[RPBE] Fe adatom on Rh(100) (remark: the same calculation in r2SCAN+rVV10 missed its lab check on barriers): hopping diffusion barrier in the easiest direction = 0.800 eV, barrier for exchange with a surface atom = 1.159 eV